Simulation summary

When an Al atom occupying a Zn lattice site (Al_Zn) in ZnCo4Sc in F-43m, No. 216 (1 in 4) is calculated with HISS, the near-Fermi-level density of states (DOS, window half-width ≈ 0.4 eV) is 0.265 states/eV per atom, the spin polarisation in the vicinity of the Fermi level is 35.09 %, the net magnetic moment of the simulation cell (spin only) is 27.89 μ_B and the largest local spin magnetic moment μ_spin is 2.086 μ_B.

When TiO in P-62m, No. 189 is calculated with SOGGA11 (remark: doubtful: the average over energy may be far from the value at the Fermi level itself, and can even change the other way), the near-Fermi-level density of states (DOS, window half-width ≈ 0.4 eV) is 0.255 states/eV per atom.

We ran HSE06 on a neutral missing Te atom (v_Te) in GaAg3Te4 in I-42m, No. 121 (32-atom cell) and found that its near-Fermi-level density of states (DOS, window half-width ≈ 0.4 eV) is 0.487 states/eV per atom.

We ran rVV10 on VMoS3Se in P3m1, No. 156 and found that its near-Fermi-level density of states (DOS, window half-width ≈ 0.4 eV) is 0.248 states/eV per atom, its spin polarisation in the vicinity of the Fermi level is -33.69 % and its largest local spin magnetic moment μ_spin is 0.816 μ_B.

We ran optPBE-vdW on a neutral S-on-Se antisite defect (S_Se) (site 2 of 3) in W3TaS2Se6 in P-6m2, No. 187 (48-atom cell) and found that its near-Fermi-level density of states (DOS, window half-width ≈ 0.4 eV) is 0.185 states/eV per atom.

When Po in Pm-3m, No. 221 is calculated with MS-B86bl, the near-Fermi-level density of states (DOS, window half-width ≈ 0.4 eV) is 0.574 states/eV per atom.

We ran LDA on Ti2N in P-3m1, No. 164 and found that its near-Fermi-level density of states (DOS, window half-width ≈ 0.4 eV) is 0.828 states/eV per atom.

We ran HSE06 on a neutral Ge-on-Rh antisite defect (Ge_Rh) in RhPdSrGe2 in P4/nmm, No. 129 (30-atom cell) and found that its near-Fermi-level density of states (DOS, window half-width ≈ 0.4 eV) is 0.354 states/eV per atom.

When Ga2Pt4Sr in P4_2/mnm, No. 136 is calculated with r2SCAN, the near-Fermi-level density of states (DOS, window half-width ≈ 0.4 eV) is 0.360 states/eV per atom.

When a neutral Nb-on-Ta antisite in TaNbCN in P63mc (32-atom cell) is calculated with PBEsol, the near-Fermi-level density of states (DOS, window half-width ≈ 0.4 eV) is 0.317 states/eV per atom.

We ran r2SCAN+SOC on InCu2Au in I-4m2, No. 119 and found that its near-Fermi-level density of states (DOS, window half-width ≈ 0.4 eV) is 0.281 states/eV per atom.

We ran r2SCAN+D3(BJ) on a neutral As vacancy in Y4AsSe3 in Pm-3m (32-atom cell) and found that its near-Fermi-level density of states (DOS, window half-width ≈ 0.4 eV) is 0.470 states/eV per atom.